Computed values

SevenNet-0 (machine-learned potential) run on Ca₂MgPd₂ (Immm) finished: volume = 23.1 Å³ per atom